1. CoSb2 [Pnnm], (101) surface, ending in Sb over Co: r2SCAN Δz of surface Sb (positive away from the slab center) -0.16 Å
2. Y4GaCBi [Cmcm, orthorhombic], (001)-oriented surface, terminated by half a layer of Y, with Y2GaCBi beneath: r2SCAN Δz of surface Y (positive away from the slab center) -0.33 Å
3. Sr3Mg4In4 [Immm, orthorhombic], (121)-oriented surface, Mg-terminated, with In beneath: r2SCAN Δz of surface Mg (positive away from the slab center) -0.13 Å
4. ScPt2Sn [Fm-3m, cubic], (100)-oriented surface, terminated by half a layer of Pt, with ScSn beneath: r2SCAN Δz of surface Pt (positive away from the slab center) -0.25 Å
5. Mg3Fe2O7 [Cmc21, orthorhombic], (110)-oriented surface, O-terminated, with Mg and O beneath: r2SCAN+U Δz of surface O (positive away from the slab center) -0.39 Å
6. Ba2La(CO3)3F [P21/m, monoclinic], (100)-oriented surface, terminated by 2 O, with O beneath: r2SCAN Δz of surface O (positive away from the slab center) -0.13 Å
7. NpAsS [P21/m, monoclinic], (001)-oriented surface, S-terminated, with Np beneath: r2SCAN Δz of surface S (positive away from the slab center) 0.07 Å
8. Ta5Al3C [P63/mcm, hexagonal], (0001)-oriented surface, terminated by half a layer of Ta2C, with Ta3Al3 beneath: r2SCAN Δz of surface Ta (positive away from the slab center) -0.08 Å, Δz of surface C (positive away from the slab center) -0.95 Å
9. Cu10Hg3Zn2Sn5S20 [C2, monoclinic], (001)-oriented surface, terminated by half a layer of Hg, with S, Cu, S, Sn, S, Cu, S, Hg, S, Cu, S, Sn and S beneath: r2SCAN Δz of surface Hg (positive away from the slab center) -0.95 Å
10. TiNiSi-type LaPtSn [Pnma], (001) surface, ending in La over PtSn: r2SCAN Δz of surface La (positive away from the slab center) -0.21 Å
11. barium yttrium tantalate (Ba2YTaO6) [Fm-3m, cubic], (111)-oriented surface, terminated by half a layer of Y, with BaO3 beneath: r2SCAN Δz of surface Y (positive away from the slab center) -0.21 Å
12. MnCo2Ga3 [P4/mmm, tetragonal], (100)-oriented surface, terminated by half a layer of MnCo2, with 3 Ga beneath: r2SCAN Δz of surface Mn (positive away from the slab center) -0.10 Å, Δz of surface Co (positive away from the slab center) -0.40 Å